First-principles data

According to ωB97X-D3(BJ), the entrance-channel complex of the gas-phase IrCl3 + SiH2Cl2 → IrH(SiHCl2)Cl3 oxidative addition (total spin 1) has a net spin population on the first reactant fragment of 1.96.